First-principles data

Crystal  Case  Theory  Remark  Result
free pair of neutral palladium and tin atoms  lowest electronic state found  scalar-relativistic r2SCAN  -  energy gap between the two lowest electronic configurations found at 0.4 Å 0.21 eV; energy gap between the two lowest electronic configurations found at 0.45 Å 0.03 eV; energy gap between the two lowest electronic configurations found at 0.5 Å 0.10 eV; energy gap between the two lowest electronic configurations found at 0.6 Å 0.57 eV; energy gap between the two lowest electronic configurations found at 0.7 Å 0.91 eV; energy gap between the two lowest electronic configurations found at 0.9 Å 0.49 eV
Si(100)-(2×1), with one H on each dimer atom  reaction Si-H* + Si(nPr)(OMe)3 → Si-OMe* + SiH(nPr)(OMe)2 (Si(nPr)(OMe)3 = trimethoxy(propyl)silane), 1.18 nm² cell  HSE06-D3(BJ)//r2SCAN+rVV10  not checked against measurements  E(adsorbed products) − E(separated reactants) -0.20 eV; E(separated products) − E(separated reactants) 0.31 eV; byproduct desorption energy, E_des 0.51 eV
amorphous oxide with a metal composition of In:Ga:Zn = 2:1:2  O atom (bonded to 3 In and 1 Zn; 2.83 Å from the defect) at an O vacancy holding two H (charge 0; as two H on metals; the missing O was bonded to 2 In, 1 Ga and 1 Zn; nearest metals Zn at 1.9 Å, In at 2.2 Å, Ga at 2.3 Å, In at 2.6 Å and Zn at 3.1 Å)  LAK on r2SCAN geometries  such values missed their lab check; a learned potential made the glass; includes a lasting rearrangement of the glass  NQCC C_Q for ¹⁷O 2.95 MHz
bare ruthenium(0001)  reaction HfCpCl3 → Hf(C5H5)Cl2* + Cl* (HfCpCl3 = trichloro(cyclopentadienyl)hafnium) at a full inhibitor layer of butanethiol (bound by BuSH → C4H9S* + ½ H2; 5.7 per nm²), less one molecule per cell,, 1.57 nm² cell  rev-vdW-DF2//r2SCAN+rVV10  not checked against measurements; the inhibitors move aside, over an unknown barrier; the top may be a constrained point on the way into the layer  transition-state level, with the zero of energy at the separated reactants 0.77 eV; shift of the transition-state energy by the inhibitor, inhibited less uninhibited surface, each at its best site 3.15 eV
gaseous IrFCl2⁻  doublet, anion of: dichlorofluoroiridium  ωB97M-V//ωB97X-D3(BJ)  -  electronic energy of the quartet relative to the doublet 0.15 eV
low-density a-InGaZnO4 model with ρ = 5.24 g·cm⁻³  O atom (bonded to 3 In and 1 Ga at 2.06 to 2.30 Å), defect-free, quenched sample 5  HSE06 on r2SCAN geometries  such values missed their lab check; a learned potential made the glass  NQCC C_Q for ¹⁷O 2.65 MHz
β-Si3N4(0001) slab capped with 6.0 NH2/nm² and 6.0 NH/nm²  etch step (*N)2(*NH)Si(OH) + HF(g) → (*N)(*NH)SiF(OH) + *NH (HF breaking the Si-N back bond (to *N)), 1.50 nm² cell  HSE06-D3(BJ)//r2SCAN+rVV10 with a CCSD(T) cluster correction  r2SCAN+rVV10 missed its lab check on barriers; a higher saddle may lie on the way  E_act (adsorbed reactants → TS) 2.13 eV; transition-state energy minus the sum of the isolated reactant energies 1.47 eV; backward activation energy Ea,b 1.25 eV
amorphous HfSiO4  reaction Hf-O + H2O → Hf-OH + H-O of one molecule with one Hf-O bond, at one 2.07 Å bond picked as typical, with the attacked Hf bonded to 6 O, and the leaving O to 3 Hf at angles of 98° and 138° to the bond  rev-vdW-DF2 on r2SCAN+rVV10 geometries  barely checked against measurements; a learned potential made the glass; other bonds change too; probably about 0.2 eV too low, to judge by coupled cluster on molecules; the search is unsure in glasses with a metal; includes the molecule's move from another atom, where it may react more easily; the attacked bond doesn't fully break  reaction barrier measured from the molecule's most stable state beside the bond 1.43 eV